Within r2SCAN, Ta₂AsP (#160) is found to have a density of states within about 0.2 eV of the Fermi energy of 0.627 states/eV per atom, a mean Fermi velocity ⟨v_F⟩ of 4.577 10⁵ m/s, a direction-averaged Drude plasma frequency of 4.993 eV, a Drude plasma frequency for light polarized in the basal plane of 4.958 eV, a bulk resistivity × MFP, directional mean of 10.47 10⁻¹⁶ Ω m² and a resistivity–mean free path product in the basal plane of 10.88 10⁻¹⁶ Ω m². Nb₂PtCu (#139) was studied in r2SCAN, where its density of states within about 0.2 eV of the Fermi energy equals 0.634 states/eV per atom, its mean Fermi velocity ⟨v_F⟩ equals 5.744 10⁵ m/s, its direction-averaged Drude plasma frequency equals 6.480 eV, its Drude plasma frequency for light polarized in the basal plane equals 6.837 eV, its ω_p ∥ c equals 5.700 eV and its bulk resistivity × MFP, directional mean equals 8.105 10⁻¹⁶ Ω m².